Simulation summary

crystal & case & theory & remark & Bader charge of the reacting Si atom at the transition state [e] & Bader charge of the reacting N atom at the transition state [e] & Bader charge of the reacting O atom at the transition state [e] & Bader charge of the reacting H atom at the transition state [e] \\
\hline
Cl/NH-terminated β-Si$_{3}$N$_{4}$(0001) (6.0 Cl/nm², 6.0 NH/nm²) & etch step (*N)2(*NH)SiCl + H2O(g) → (*N)2SiCl(OH)···*NH2 (H2O adding across the Si-N back bond (to *NH)), 1.50 nm² surface cell & r2SCAN+rVV10 & charges from the smooth valence density & 3.06 & -1.91 & -1.39 & 0.58 \\